Task: estimate the HSE06 result for a C DB with three Si nearest neighbours near the interface of SiO2/4H-SiC, polar faces (0.8 Å into the 4H-SiC from interface 2, the C face, (000-1), of 4H-SiC against SiO2, total charge +1, reaction: among the atoms of C-H + H on an anion, a step that breaks O-H and forms C-H) (remark: one path at one site in one model; a more direct path may be much lower; this method missed its lab check).
Answer: transition-state energy relative to the neutral DB, H2 gas and a hole at the 4H-SiC valence-band edge -1.49 eV